{"compound": "Nb5W4Co", "space_group": "P4/mmm, No. 123", "method": "PBEsol", "remark": "not the ground state; doubtful; without LO-TO splitting", "highest zone-center phonon [cm-1]": 261}
{"compound": "C6H18BGaO", "space_group": "P21/c", "system": "at 1 GPa", "method": "r2SCAN+D3(BJ)-ATM", "remark": "doubtful: the cell isn't fully relaxed", "hole mass (harmonic mean over directions) [m_e]": 3.708}
{"compound": "In5AsSb4", "space_group": "R3m", "method": "PET-OMat-S (machine-learned potential)", "volume [Å³/atom]": 35.2}
{"compound": "ordered Hf0.5Ti2.5Fe2Cu", "space_group": "I4/mmm, No. 139", "method": "MACE-MPA-0 (machine-learned potential)", "shear modulus (Hill average) [GPa]": 60.07, "Young's modulus (Hill average) [GPa]": 158.3, "elastic constant C11 [GPa]": 229.6, "elastic constant C12 [GPa]": 93.09, "elastic constant C13 [GPa]": 114.3, "elastic constant C33 [GPa]": 200.2}
{"compound": "ordered In0.25Ga0.75N", "space_group": "R3m, No. 160", "system": "+1.5% shear strain between [0001] and [1-100]", "method": "PBEsol", "electron effective mass [m_e]": 0.09}
{"compound": "Zr4C2TeSe", "space_group": "P-6m2", "method": "SevenNet-l3i5 (machine-learned potential)", "elastic constant C44 [GPa]": 63.73, "Poisson's ratio (Hill average)": 0.325, "longitudinal speed of sound in a polycrystal [km/s]": 5.761, "transverse speed of sound in a polycrystal [km/s]": 2.932, "elastic Debye temperature [K]": 376.4}
{"compound": "NdCuPb", "space_group": "P63/mmc", "method": "PBEsol", "remark": "not the ground state", "spin polarisation near the Fermi level [%]": 79.95, "largest spin moment on one atom [μB]": 3.107}
{"compound": "Mg2VO3", "space_group": "Immm, No. 71", "system": "-2% uniaxial strain along [010]", "method": "PBEsol", "magnetic moment [μB/atom]": 0.00}